[r2SCAN+D3(BJ)-ATM] AlCTi2 (11-20) (R3m, #160), 7.6 Å thick layer: E_surf = 2.76 J/m2
[DFT-LDA] CdHg4S2Se3 (Imm2), (100) surface, 6.4 Å film (remark: doubtful: it includes the strain energy of another functional's geometry): E_surf = 0.37 J/m2
[TM] Cu2NiSr (11-20) (R-3m, #166), 6.2 Å thick layer (remark: doubtful: it includes the strain energy of another functional's geometry): E_surf = 1.40 J/m2
[DFT-LDA] PdAuAgCu (P4mm), (110) surface, 6.1 Å film (remark: doubtful: it includes the strain energy of another functional's geometry): E_surf = 1.79 J/m2
[PET-OMAD-S (machine-learned potential)] CuHfSc2 (110) (P4/mmm, #123), 4.4 Å thick layer: E_surf = 1.18 J/m2
[DFT-LDA] CuGaY2 (110) (Fm-3m, #225), 7.4 Å thick layer (remark: doubtful: it includes the strain energy of another functional's geometry): E_surf = 1.23 J/m2
[DFT (PBEsol)] Fr4RbBr5 (Immm), (001) surface, 12.8 Å film: E_surf = 0.18 J/m2
[r2SCAN meta-GGA] La2CuSn6 (Amm2), (010) surface, 4.5 Å film: E_surf = 0.76 J/m2
[HSEsol] Hf2Sb (001) (I4/mmm, #139), 4.7 Å thick layer (remark: doubtful: it includes the strain energy of another functional's geometry): E_surf = 2.52 J/m2
[HSE06 hybrid DFT] Ca3CrN3 (001) (Cmcm, #63), 7.5 Å thick layer (remark: doubtful: it includes the strain energy of another functional's geometry): E_surf = 0.85 J/m2
[CHGNet 0.3.0 (machine-learned potential)] SrFeO2Cl (C2/m), (010) surface, 7.8 Å film (remark: not the ground state): E_surf = 0.40 J/m2
[MS0] Al2Si2O7 (P21/c), (010) surface, 14.0 Å film (remark: doubtful: it includes the strain energy of another functional's geometry): E_surf = 1.17 J/m2
[r2SCAN+D3(BJ)-ATM] SbSiTi (100) (P4/nmm, #129), 9.0 Å thick layer: E_surf = 1.70 J/m2
[LAK] As5B4Ga (100) (Imm2, #44), 3.5 Å thick layer (remark: doubtful: it includes the strain energy of another functional's geometry): E_surf = 0.79 J/m2
[HSE06 hybrid DFT] CaMgIn (Pnma), (100) surface, 7.7 Å film (remark: doubtful: it includes the strain energy of another functional's geometry): E_surf = 0.77 J/m2
[DFT (PBEsol)] Fe8Co (I4/mmm), (110) surface, 11.9 Å film: E_surf = 2.89 J/m2